First-principles data

substrate-free HfO2 film with a thickness of 8 cation layers, cut parallel to the (101) plane of the polar Pca21 crystal, polar axis: c, biaxial strain: -3%, adsorbates: none, face labels: by as-cut polarization / r2SCAN+rVV10 (remark: not checked against measurements; the film left that phase as it relaxed, and what it became depends on the search) / mean bond length in cation plane 1 from the P+ surface 2.052 Å / mean bond length in cation plane 2 from the P+ surface 2.099 Å / mean bond length in cation plane 3 from the P+ surface 2.107 Å / mean bond length in cation plane 4 from the P+ surface 2.106 Å / mean bond length in cation plane 5 from the P+ surface 2.105 Å / mean bond length in cation plane 6 from the P+ surface 2.107 Å
binding of the H2PO4⁻ anion to [Cd(H2O)7]²⁺ yielding [Cd(H2PO4)(H2O)5]⁺ + 2 H2O in water, ligand, in any protonation state: phosphate / PBE0-D3(BJ)/SMD//B3LYP-D4 with no outer waters (remark: the same calculation in ωB97M-V/SMD missed its lab check; the method's mean absolute error on like measurements is 8.8 log units) / log10 of the association constant at 25 °C 6.5
amorphous SiO2 with 4.1 OH/nm², (cyclopentadienyl)tris(dimethylamido)hafnium adsorbed on a full inhibitor layer of 2,2,6,6-tetramethyl-3,5-heptanedione (enol) (bound by Hthd + OH* → C11H19O2* + H2O; 1.4 per nm²), less one molecule per cell,, 1.45 nm² surface unit cell / transition-state theory on rev-vdW-DF2//r2SCAN+rVV10 (remark: not checked against measurements; one patch of a glass that a learned potential made; the slab has a lower form; with estimated vibrations) / Arrhenius activation energy of molecular desorption at 250 °C 0.81 eV / 150 °C rate constant for desorption as the intact molecule, as log10(k/s⁻¹) 9.4 / 250 °C rate constant for desorption as the intact molecule, as log10(k/s⁻¹) 11.3 / 350 °C rate constant for desorption as the intact molecule, as log10(k/s⁻¹) 12.5
nickel monoaluminide (NiAl) (Pm-3m, cubic), phosphorus trapped by the aluminum vacancy, P coordinated by 8 Ni and 6 Al / RPBE on rescaled r2SCAN geometries (remark: not checked against measurements; the lone vacancy reconstructs, with one Ni atom moved from its own site to a site of Al) / ZPE-uncorrected E_bind(P_i–vacancy) with attraction taken as positive 4.66 eV / trapping energy of interstitial phosphorus at the vacancy (positive if trapping is favourable, including r2SCAN zero-point energy) 4.69 eV
GaMe3 adsorbed on GaN(0001), with NH2 on three in four of the top Ga atoms and NH3 on the rest, adsorbed without dissociation, 0.95/nm² / r2SCAN+rVV10 (remark: not checked against measurements; the slab has an unscreened polarization field) / E_ads (negative for stable adsorption) -0.82 eV
wet-etch step in which aqueous OH⁻ breaks the Hf-O bond of the HfO2 cluster model Hf(OH)3-OHf(OH)3, no further explicit waters, etchant at 1 mol/L, hydrolysis / B3LYP-D4/C-PCM (remark: this method missed its lab check; the metal has fewer neighbors than in many solids, so may react far more easily than its film; the metal may hold too few waters; with so few waters the separated reactants lie too high, so the etchant seems too reactive; ωB97M-V's barriers on metals are below measured ones; forms with a further bridge, which can be much lower, were left out) / ΔG at 25 °C from the lower to the upper of the two points defining the ωB97M-V barrier 88.9 kJ/mol
*CH3N → *CH3 + *N on Al3Ti(110) (Al-terminated) / rev-vdW-DF2 (remark: this method missed its lab check) / Ea from the adsorbed reactant 1.82 eV
Ni at the coincidence interface of Mo(110) with O-terminated α-quartz SiO2(0001), one solute atom per 1.19 nm², matched at 17:6 surface cells, rotated by 4.7°, SiO2 strained by -0.9% and -4.3% / RPBE (remark: the same calculation in r2SCAN missed its lab check; an idealized interface, with no sites tried inside the SiO2; the partner has distorted; the conductor would break within itself first; the fracture surfaces are metastable; the bare oxygen-rich face may have a lower form) / effect of solute on work of separation, per solute atom, Rice-Wang (positive = cohesion-enhancing, negative = embrittling), Mo-side fracture surface carrying the solute -0.97 eV
the Si vacancy on Si-terminated B20 RhSi(111), ideal cut, lowest-energy termination / r2SCAN meta-GGA (remark: this method missed its lab check on pure metals' adatoms; this ideal face wouldn't be stable in equilibrium) / diffusion barrier Em 1.04 eV / Ea of diffusion, formation energy included, stoichiometric crystal at 300 °C 1.46 eV
the reaction CH3NH2* → CH3NH* + H* on Si-terminated IrSi(011) (axes b < a < c) / harmonic transition-state theory on r2SCAN+rVV10//rev-vdW-DF2 (remark: the same calculation in rev-vdW-DF2 missed its lab check on barriers) / log10(kf/s⁻¹) at 200 °C 6.4 / log10(kf/s⁻¹) at 300 °C 7.5 / log10(kf/s⁻¹) at 400 °C 8.3 / base-10 logarithm of the per-site reverse rate constant in s⁻¹ at 300 °C and unit coverages 5.9 / common logarithm of the reaction probability per molecule striking the surface from the gas at 300 °C 0.0
gas-phase reaction WOF → WF + O / a collision-limit estimate on ωB97M-V//PBE0-D3(BJ) with Lindemann falloff (remark: not checked against measurements) / log10 of an upper bound on the rate constant in s⁻¹ at 300 °C, in 100 Pa of N2 -56.2
reaction Ir(C2H4)2Cp(g) + 9 NH3(g) → Ir(s) + 9 HCN(g) + 31/2 H2(g) / ωB97M(2) with measured sublimation enthalpies (remark: the same calculation in ωB97M-V missed its lab check) / ΔHr at 298 K 15.38 eV
N on O's site in amorphous In-Ga-Zn oxide (In:Ga:Zn = 2:2:1), mean over sites, Fermi level at the conduction band minimum, against ½N2 and ½O2 / DD-PBE0 (remark: a learned potential made the glass; not checked against measurements, and a related check on crystals missed; a single hole may be bound too weakly) / formation energy of the defect in the 0 charge state 4.70 eV
amorphous mixed oxide of indium, gallium and zinc in the atomic proportions 2:1:2, O atom (bonded to 1 In, 1 Ga and 1 Zn; 3.72 Å from the defect) at interstitial H (charge +1; as a hydroxyl; nearest metals In at 2.5 Å, Zn at 2.7 Å, In at 2.8 Å, Ga at 2.9 Å and In at 3.1 Å) / r2SCAN meta-GGA (remark: such values missed their lab check; a learned potential made the glass) / nuclear quadrupole coupling constant C_Q of ¹⁷O 4.26 MHz / electric field gradient asymmetry parameter 0.62
wurtzite AlN with Mg on 8.33% of the cation sites and Ti on 8.33% of the cation sites, (0001) film at -3% biaxial strain, one quasi-random Al40Mg4Ti4N48 cell, single domain / DFT-LDA (remark: the same calculation in r2SCAN+rVV10 missed its lab check) / effective thin-film piezoelectric coefficient d33,f (substrate-clamped, along the surface normal) 3.41 pm/V
Ti substituting for Zr in a TiN(001)/monoclinic ZrO2(010)/TiN(001) stack, at interface 1, 2.0 Å away from the last atomic plane of the electrode, bonded to 1×N and 6×O, 9.2×10¹³ cm⁻² / r2SCAN meta-GGA (remark: one site in one model; only its sign was checked against measurements) / Δφbn (positive if EWF rises) 0.29 eV
amorphous mixed oxide of indium, gallium and zinc in the atomic proportions 5:1:3, In atom (bonded to 6 O; 2.60 Å from the defect) at interstitial H (charge -1; as a hydroxyl; nearest metals In at 2.4 Å, In at 2.6 Å, In at 2.6 Å, Ga at 2.7 Å and In at 3.0 Å) / r2SCAN meta-GGA (remark: such values missed their lab check, which had only other elements; a learned potential made the glass; the structure isn't a minimum in HSE06; it may ionize in a larger cell; metals trap two of the electrons, and in HSE06 such forms are almost never as stable as charge +1) / ¹¹⁵In quadrupolar coupling constant C_Q 199 MHz / electric field gradient asymmetry parameter 0.51
clean (001) surface of silicon with 2×1 periodicity, reaction Si2H6(g) → Si2H5* + H* (dissociative adsorption) at the two atoms of one dimer (bare Si and bare Si), surface cell area 2.36 nm² / rev-vdW-DF2//r2SCAN+rVV10 (remark: r2SCAN+rVV10 missed its lab check on barriers) / activation energy from the adsorbed state 0.26 eV / ΔE‡ measured from the infinitely separated reactants -0.35 eV / reverse activation barrier Ea(rev) 1.96 eV / overall kinetic barrier (largest cumulative energy climb between any state and a later one) 0.26 eV
isolated neutral S–Fe atom pair, lowest potential curve found, separated-atom asymptote set to zero / scalar-relativistic CCSD(T) (remark: not checked against measurements) / V(r = 0.5 Å) 823.0 eV / V(r = 0.6 Å) 477.5 eV / V(r = 0.7 Å) 279.5 eV / V(r = 0.8 Å) 158.8 eV / V(r = 0.9 Å) 92.86 eV / V(r = 1 Å) 56.73 eV
gaseous tetrakis(dimethylamido)tin (Sn(NMe2)4), Sn atom (bonded to 4 N), isolated molecule / RPBE ΔSCF on r2SCAN+rVV10 geometries / core-level Sn 3d5/2 binding-energy shift (relative to Sn bonded to 4 C in gaseous SnMe4) 0.20 eV
gas-phase reaction WBr2 → WBr + Br / a collision-limit estimate on ωB97M-V//PBE0-D3(BJ) (remark: not checked against measurements; a ground state's spin is unsure) / log10 of the upper limit to the high-pressure-limit rate constant (s⁻¹) at 200 °C -25.0 / log10 of the upper limit to the high-pressure-limit rate constant (s⁻¹) at 300 °C -17.9 / log10 of the upper limit to the high-pressure-limit rate constant (s⁻¹) at 400 °C -12.9
Cl⁻ production by DEA to gas-phase WOCl with WO as the neutral fragment / ωB97M-V//ωB97X-D3(BJ) (remark: not checked against measurements; a ground state's spin is unsure) / thermochemical onset at 0 K 0.84 eV
free-standing hexagonal BN monolayer with one B atom replaced by Ge / r2SCAN+rVV10 with spin–orbit coupling (remark: the conduction band edge is a weakly bound state; such values missed their lab check) / donor ionization energy (+/0) 4.94 eV / (0/-) CTL below the CBM 2.44 eV
thermal ALD of Rh on Rh(211) from Rh(CH2CHCH2)(CO)2, then O2, then H2, doses: 10 Pa for 2 s then 100 Pa for 10 s then 100 Pa for 10 s, with 5 s purges / a mean-field microkinetic model on RPBE//rev-vdW-DF2 (worse than guessing on published processes) (remark: this model missed its lab check; every site acts as a step edge in the model; the precursor already loosens a ligand as it lands; the model has no sink for the precursor's carbon, so any that stays limits growth; saturation is unsure, as dense layers rebuild the surface; self-limited growth; the outcome rests on a by-product's vapour pressure, which is very unsure) / net Rh atom uptake per ALD cycle at 400 °C 4.9 atoms/nm²